First-principles data

r²SCAN predicts that wurtzite AlN with Zn on 18.8% of the cation sites and compensating vacancies on 6.25% of the N sites (stress-free, one Al39Zn9N45 SQS, homogeneous ferroelectric reversal along the path through the layered-hexagonal nonpolar reference) (remark: the same calculation in r2SCAN+rVV10 missed its lab check; real films switch at far lower fields) has an intrinsic coercive field from the path's steepest slope (forward) of 29.7 MV/cm and an intrinsic coercive field from the path's steepest slope (backward) of 27.8 MV/cm.